Calculated properties

Calculations on calcium scandium oxide (CaSc2O4) in Imma with DFT (r2SCAN) yield a computed band gap of 3.04 eV.

Calculations on KBa3AgHgBi2 in Pmm2 with r2SCAN+rVV10 yield a density of 6.72 g/cm³, an energy above competing phases of 74 meV/atom and a cohesive energy of 2.83 eV/atom.

Calculations on Co4Be2GeSi in P4/mmm with DFT (r2SCAN) yield a largest atomic moment of 0.48 μB, a magnetisation of 0.00 T, a size of the spin polarisation at Fermi level of 0.00 % and a lead of parallel spins over the best other order of -17 meV per magnetic atom.

With r2SCAN+U, we obtain for potassium vanadium oxide (K3VO4) in P213 an energy of formation of -2.30 eV/atom.

Calculations on the (01-15) surface of Zr3B4N in R-3m with DFT (PBEsol) yield a work function of 3.55 eV.

With HSE06, of the electrons alone, at long wavelengths, we obtain for Pb2TiO3(TeO3) in R3 a birefringence of 0.216 and a refractive index of 2.260.

Calculations on lithium cadmium aluminum antimonide (LiCdAl3Sb4) in P-42m with r2SCAN+rVV10 yield a volume of 27.5 Å³/atom.

Calculations on LiMg8Cu8Sn4Ge4 in F-43m with r2SCAN+rVV10, from the optical spectrum yield a plasma energy of the free electrons of 5.95 eV.

With Meep, on r2SCAN with the gap of HSE06, we obtain for Ga2TeSeCl2 in P21 (gap: HSE06, wavelength: 193, period: 100, width: 30, height: 150) a wire grid's extinction ratio at 193 nm of 32.4 dB and a wire grid's transmittance at 193 nm of 26 %.

With DFT (PBEsol), we obtain for chromium ruthenium boride (CrRu3B8) in P-6m2 a density of 7.16 g/cm³, an energy above competing phases of 31 meV/atom and a states at Fermi level of 0.26 per eV per atom.

With DFT (r2SCAN), we obtain for the (021) surface of scandium sulfide (Sc3S4) in Cmmm a surface energy of 0.55 J/m2.

Calculations on tetragonal beta-Bi2O3 with hybrid DFT (HSE06) yield a computed band gap of 2.68 eV. In experiments on Bi2O3 (P-421c), the band gap is 2.58 eV (β, tetragonal).

Calculations on Tc3O8 in P4/mmm with DFT (r2SCAN) (remark: the magnetic order is undecided) yield a net moment of 0.00 μB/atom.

Calculations on SiC3 in F-43m with QSGW yield a computed band gap of 2.83 eV.

With phonons alone in r2SCAN, at 300 K, we obtain for lanthanum iridium oxide (La6Ir3O) in Cmc21 a mean free path of electrons at 300 K in r2SCAN of 2.0 nm.

With DFT (r2SCAN), we obtain for Y3MgN in Pm-3m an energy of formation of -0.83 eV/atom.